First-principles data

| Crystal | Space group | Case | Theory | Remark | Result |
|---|---|---|---|---|---|
| Ta4WCr | P4/mmm | - | PBEsol | - | mean density of states in a window of roughly ±0.4 eV centred on EF 1.017 states/eV per atom |
| Ti3CuN2 | P63/mmc | - | HSE06 | - | mean density of states in a window of roughly ±0.4 eV centred on EF 0.436 states/eV per atom |
| CaAg2Sn2 | Fmmm | - | vdW-DF2 | - | mean density of states in a window of roughly ±0.4 eV centred on EF 0.446 states/eV per atom |
| Ti4ZrS5Se5 | P3m1 | - | rVV10 | - | mean density of states in a window of roughly ±0.4 eV centred on EF 0.362 states/eV per atom |
| TaNb4Mo | Cmmm | - | r2SCAN | - | mean density of states in a window of roughly ±0.4 eV centred on EF 1.167 states/eV per atom; frequency of the highest optical mode at Γ in the computed cell 231.9 cm⁻¹; ΔE_mix vs. Cmmm Nb5Mo and Cmmm Ta5Mo -7.185 meV atom⁻¹ |
| TaNb2C3 | P-6m2 | using the TaMo2C3 cell parameters | HSE06 | - | mean density of states in a window of roughly ±0.4 eV centred on EF 0.548 states/eV per atom |
| Ca2La2AlGa3Si4 | Cm | - | r2SCAN+SOC | - | mean density of states in a window of roughly ±0.4 eV centred on EF 0.387 states/eV per atom |
| Au3Zn2 | C2/m | - | HSE06 | - | mean density of states in a window of roughly ±0.4 eV centred on EF 0.211 states/eV per atom |
| ZrTiGe | P4/nmm | - | vdW-DF2 | - | mean density of states in a window of roughly ±0.4 eV centred on EF 0.912 states/eV per atom |
| L10-ordered IrMn | - | strained +1.8% in shear between [110] and [001] | mBEEF | - | mean density of states in a window of roughly ±0.4 eV centred on EF 1.066 states/eV per atom; largest local magnetic moment (spin contribution) 3.190 μB; elastic strain energy 2.153 meV atom⁻¹; shear stress τ 2.801 GPa |
| HfV2Se4 | Imma | - | PBEsol | - | mean density of states in a window of roughly ±0.4 eV centred on EF 0.530 states/eV per atom; largest local magnetic moment (spin contribution) 2.203 μB |
| W5Ag | Cmmm | - | OFR2 | - | mean density of states in a window of roughly ±0.4 eV centred on EF 0.852 states/eV per atom |
| HfMn2Cu2Zn | Imm2 | - | LAK | - | mean density of states in a window of roughly ±0.4 eV centred on EF 0.719 states/eV per atom |
| Lu2HfIr3Co3In3 | Imm2 | - | rev-vdW-DF2 | not the ground state | mean density of states in a window of roughly ±0.4 eV centred on EF 0.521 states/eV per atom; spin polarisation in the vicinity of the Fermi level 15.57 %; largest local magnetic moment (spin contribution) 0.622 μB |
| La2CuAgPt4Zn4 | P2/m | - | LDA (VWN) | - | mean density of states in a window of roughly ±0.4 eV centred on EF 0.445 states/eV per atom |
| Ba2Pd2Ag | C2/m | - | GAM | - | mean density of states in a window of roughly ±0.4 eV centred on EF 0.530 states/eV per atom |
| Hf3Ru6In2Ga | Immm | - | r2SCAN+SOC | - | mean density of states in a window of roughly ±0.4 eV centred on EF 0.885 states/eV per atom; ΔE_mix vs. Fm-3m HfRu2In and Fm-3m HfRu2Ga 7.293 meV atom⁻¹ |
| BaNiSO | Cmcm | - | HSE06 | - | mean density of states in a window of roughly ±0.4 eV centred on EF 0.285 states/eV per atom |
| CaZnVO4 | Imma | - | PBEsol+SOC | - | mean density of states in a window of roughly ±0.4 eV centred on EF 0.284 states/eV per atom; largest local magnetic moment (spin contribution) 0.896 μB; maximum absolute m_orb over all atomic sites 0.021 μB |
| NbRu2RhAl2 | P2/m | - | PBEsol | - | mean density of states in a window of roughly ±0.4 eV centred on EF 0.251 states/eV per atom; frequency of the highest optical mode at Γ in the computed cell 340.2 cm⁻¹ |
| Sr2Mg2Pd2Sn3Ge | C2 | - | r2SCAN | - | mean density of states in a window of roughly ±0.4 eV centred on EF 0.392 states/eV per atom; frequency of the highest optical mode at Γ in the computed cell 289.8 cm⁻¹; ΔE_mix vs. I-4m2 SrMgPdGe2 and I-4m2 SrMgPdSn2 -1.408 meV atom⁻¹ |
| KZrTe2 | R3m | - | PBEsol | doubtful: it relaxed to a cell whose proportions differ from the given one's by over 8% | mean density of states in a window of roughly ±0.4 eV centred on EF 0.483 states/eV per atom |
| Nb4VCrC2N4 | Cm | biaxially strained by +3% in the (100) plane, cell otherwise fixed | PBEsol | - | mean density of states in a window of roughly ±0.4 eV centred on EF 0.426 states/eV per atom; elastic strain energy 43.14 meV atom⁻¹; mean in-plane normal stress in the tension-positive convention 21.47 GPa |
| Cu2HgSnSe2Te2 | Fmm2 | - | PBEsol | - | mean density of states in a window of roughly ±0.4 eV centred on EF 0.174 states/eV per atom; GH 19.60 GPa; aggregate Young's modulus Y (VRH) 52.69 GPa; frequency of the highest optical mode at Γ in the computed cell 204.3 cm⁻¹; ν_VRH 0.344; longitudinal sound speed in the polycrystalline material 3.515 km/s |